Pd$_{6}$TiY (space group Pmm2) was studied in DFT (PBEsol), where its energy of formation equals -0.68 eV/atom.
Within DFT (PBEsol), eta-carbide-type Cu$_{2}$OTi$_{4}$ is found to have an energy of formation of -0.95 eV/atom.